First-principles data

formula; space group; theory; mean distance from Hf to its 16 nearest neighbours [Å]
Co1 Hf1 Ni1 Si2; C2/m, no. 12; r2SCAN; 2.946